Computed values

formula	case	method	remark	NQCC C_Q for Ga-71 [MHz]
reduced-density amorphous InGaZnO4 (ρ = 4.75 g cm⁻³)	Ga atom (bonded to 4 O; 2.84 Å from the defect) at interstitial H (charge -1; as H on metal; nearest metals In at 1.7 Å, Ga at 2.8 Å, Ga at 3.5 Å and Zn at 3.7 Å)	HSE06 on r2SCAN geometries	such values missed their lab check; a learned potential made the glass; usually not the lowest form at this charge; the sign means little, as η is near 1	23.4